Computed values

Crystal  Case  Method  Remark  298 K reaction entropy at 1 bar [J/(mol K)]  Zero-point energy difference (products minus reactants) [kJ mol⁻¹]
protonolysis reaction In(CH3)3(g) + CH3SH(g) → In(CH3S)(CH3)2(g) + CH4(g)  -  ωB97X-D3(BJ)  -  -29.1  7.7
gas-phase conversion of YCl3 to Y(SiHCl2)Cl2 via silylation by SiH2Cl2 with release of HCl  -  ωB97X-D3(BJ)  a species has a lower isomer; an atom bridges the metal and another atom in the product  -3.5  -7.1
the gas-phase protolysis RuCp2 + CH3C(O)OH → Ru(CH3C(O)O)Cp + CpH  -  ωB97X-D3(BJ)  -  53.4  -7.5
gas-phase ligand exchange between MoF5 and AlH(CH3)2 to form MoHF4 and Al(CH3)2F  -  ωB97X-D3(BJ)  -  0.1  4.6
gas-phase abstraction Ru(acac)3 + CH3 → Ru(CH3C(O)CHC(CH2)O)(acac)2 + CH4  acac: acetylacetonate  ωB97X-D3(BJ)  -  -10.2  4.8
protonolysis reaction AlH2F(g) + H2(g) → AlH3(g) + HF(g)  -  ωB97X-D3(BJ)  -  9.3  6.4
protonolysis reaction Ta(CH3)3Cl2(g) + HBr(g) → Ta(CH3)2BrCl2(g) + CH4(g)  -  ωB97X-D3(BJ)  -  -8.4  12.7
gas-phase ligand exchange between Ti(C2H5)Cl3 and Zn(C2H5)2 to form Ti(C2H5)2Cl2 and Zn(C2H5)Cl  -  ωB97X-D3(BJ)  -  -5.5  -2.3
gas-phase ligand exchange Al(CH3CH(CH3)O)(CH3)2 + GeH4 → AlH(CH3CH(CH3)O)(CH3) + GeH3CH3  -  ωB97X-D3(BJ)  -  -1.6  2.7
gas-phase protolysis Rh(EtCp)(cod) + HCOOH → Rh(HCOO)(cod) + EtCpH  EtCpH: 1-ethylcyclopentadiene, cod: 1,5-cyclooctadiene  ωB97X-D3(BJ)  -  21.4  -3.2
the gas-phase ligand exchange Mo((CH3)3CN)2(N(CH3)2)2 + AlH(CH3)2 → MoH((CH3)3CN)2(N(CH3)2) + Al(N(CH3)2)(CH3)2  -  ωB97X-D3(BJ)  -  -9.0  6.8
the gas-phase protolysis Rh(CH2CHCHCH2)Cp + CH3OH → Rh(CH2CHCHCH2)(CH3O) + CpH  -  ωB97X-D3(BJ)  -  24.4  -4.1
protonolysis reaction MoF6(g) + CH3SH(g) → Mo(CH3S)F5(g) + HF(g)  -  ωB97X-D3(BJ)  -  -7.2  0.6
Rh(Me-amd)(CO)2 + H2O → RhH(Me-amd)(OH)(CO)2 (oxidative addition, gas phase)  Me-amd: N,N'-dimethylacetamidinate  ωB97X-D3(BJ)  a species has a lower, rearranged form  -153.8  3.8
the gas-phase oxidative addition Ru(CH2CHCH2)2 + CH3CH2I → Ru(CH2CHCH2)2(C2H5)I  -  ωB97X-D3(BJ)  the path may end in a higher isomer of the product  -201.0  14.6
protonolysis reaction W(OH)3Br2(g) + H2O(g) → W(OH)4Br(g) + HBr(g)  -  ωB97X-D3(BJ)  -  -6.0  -5.2
gas-phase protolysis TaH2Cp2I + HI → TaHCp2I2 + H2  -  ωB97X-D3(BJ)  -  -18.1  -5.2
gas-phase protolytic ligand exchange between ZrCl4 and (CH3)2NNH2 forming Zr(CH3N(CH3)NH)Cl3 and HCl  -  ωB97X-D3(BJ)  -  -21.7  -12.7
gas-phase ligand exchange MoH2(EtCp)2 + AlCl3 → MoH(EtCp)2Cl + AlHCl2  -  ωB97X-D3(BJ)  -  2.0  -0.9
the gas-phase ligand exchange Sn(CH3)4 + SiCl(CH3)3 → Sn(CH3)3Cl + Si(CH3)4  -  ωB97X-D3(BJ)  -  -4.0  1.2
the gas-phase protolysis W(CH3O)3Cl2 + CH3OH → W(CH3O)4Cl + HCl  -  ωB97X-D3(BJ)  -  -19.2  -11.1
gas-phase reaction HfCp2Cl2 + Si(OSiH3)3 → HfCp2Cl + SiCl(OSiH3)3  second reactant: a molecular model of an E′ centre, which is a threefold Si with an unpaired electron; surface modeled: silica  ωB97X-D3(BJ)  -  0.7  0.5
gas-phase silylation Cu(hfac)(cod) + SiH4 → Cu(SiH3)(cod) + Hhfac  Hhfac: hexafluoroacetylacetone (enol), cod: 1,5-cyclooctadiene, hfac: hexafluoroacetylacetonate  ωB97X-D3(BJ)  -  74.9  6.8
gas-phase abstraction Ru(CH2CHCH2)2(cod) + CH3 → Ru(cyclo[CH2CH2CHCHCH2CHCHCH])(CH2CHCH2)2 + CH4  cod: 1,5-cyclooctadiene  ωB97X-D3(BJ)  -  17.9  -0.4